Computed values

Q: What does DFT (PBE) give for cristobalite-type aluminium phosphate(100) [I-4] (7.6 Å thin film)?
A: The conduction band minimum below the vacuum level is 4.70 eV.

Task: estimate the DFT (PBEsol) result for Li3Al2GaO6 [C2/m].
Answer: mean Ga–neighbor distance (6 nearest neighbors) 1.989 angstrom and mean Al–neighbor distance (6 nearest neighbors) 1.924 angstrom

Q: What does DFT-LDA give for orthorhombic TaTiSi₂(010) [Cmmm] (11.1 Å thin film)?
A: The workfunction is 4.18 eV.

Q: What does r²SCAN+SOC give for Ce substituting for Y in YRu2Si2 [I4/mmm] (1 in 5) (remark: doubtful: it includes the strain energy of another functional's geometry)?
A: The substitution energy is 0.22 eV.

Task: estimate the r2SCAN meta-GGA result for the point defect P_C (site 1 of 3) in trigonal Ge₂Si₃C₃Sn₂ [P3m1] (substituted fraction x = 1/9) (remark: doubtful: it includes the strain energy of another functional's geometry).
Answer: substitution energy 0.05 eV

Q: What does PET-OMAD-S (machine-learned potential) give for the point defect W_Hf in cubic HfZr₃C₄ [Pm-3m] (substituted fraction x = 1/4)?
A: The substitution energy is 1.40 eV.

Q: What does RPBE+D3 give for an isolated sheet of monoclinic MgCdCl₂Br₂ [Cm] (3 layers thick)?
A: The calculated band gap Eg is 3.60 eV.

Q: What does r²SCAN+rVV10 give for a (10-10) film of La (about 10 Å thick, with Sc for the outermost La)?
A: The workfunction is 3.48 eV.

Q: What does DFT (PBEsol) give for rhombohedral ZrSiC₂(11-20) [R3m] (6.6 Å thin film)?
A: The surface formation energy is 1.54 J/m².

Q: What does DFT (PBE) give for a (111)-oriented film of CuNi₃ (thickness ≈ 8 Å, Pt substituted for the outermost Cu)?
A: The density of states N(E) averaged over approximately EF ± 0.2 eV is 1.506 states/eV per atom, the spin polarization near EF is -69.37 % and the highest spin moment of any atom is 0.605 μB.

Q: What does DFT-LDA give for an isolated sheet of molybdenum diselenide?
A: The ionization energy is 5.46 eV.

Task: estimate the PBE+D3(BJ) result for GeSiS4 [I-4].
Answer: calculated widest band gap in the vicinity of the Fermi level 2.276 eV and calculated gap between the highest occupied and lowest unoccupied levels 2.276 eV

Task: estimate the HSE06@PBE result for the (100) surface of SnGeO4 [Cmmm] (12.9 Å film).
Answer: ionization energy 9.34 eV

Task: estimate the DFT (PBEsol) result for tetragonal Mg₂TeSe [P-4m2].
Answer: static relative permittivity 7.7

Task: estimate the DFT-LDA result for tetragonal TiRhCu₂Al₈ [P422].
Answer: density of states N(E) averaged over approximately EF ± 0.4 eV 0.485 states/eV per atom

Q: What does PET-OMat-S (machine-learned potential) give for tetragonal TiCo₂Al(110) [P4/mmm] (6.2 Å thin film)?
A: The surface formation energy is 1.93 J/m².

Task: estimate the DFT (PBE) result for the (110) surface of Fe2PtNi [Pmmm] (8.6 Å film).
Answer: workfunction 4.95 eV

Task: estimate the DFT (PBEsol) result for triclinic Li₃AgC₂O₆ [P1].
Answer: mass density 3.203 g/cc, mean nearest-neighbour distance 1.517 angstrom, lattice constant a 3.164 angstrom, lattice constant b 4.674 angstrom, c 8.915 angstrom and mean Ag–neighbor distance (3 nearest neighbors) 2.234 angstrom

Task: estimate the DFT (PBEsol) result for an isolated sheet of ZrSn₂Se₆ (remark: doubtful: the gap is so narrow that the bands may be inverted).
Answer: hole effective mass (harmonic mean over directions) 0.217 m_e

Q: What does Stillinger-Weber (force field) give for rhombohedral ZnHgTe₂(11-20) [R3m] (11.3 Å thin film)?
A: The surface formation energy is 0.54 J/m².

Task: estimate the DFT-LDA result for the (11-20) surface of Al2PAs [R3m] (9.9 Å film).
Answer: conduction band minimum below the vacuum level 4.88 eV

Task: estimate the EAM (force field) result for Fe4Cu2PtNi [Amm2].
Answer: mean atomic volume 11.7 Å^3/atom

Q: What does DFT (PBE) give for the (110) surface of chalcopyrite ZnSiP2 [I-42d] (5.7 Å film)?
A: The ionization energy is 5.49 eV.

Q: What does DFT-LDA give for the point defect Vac_Ga (q = 0) in gallium phosphide (in the phosphorus-rich limit, using a cell of 32 atoms)?
A: The formation energy is 3.68 eV.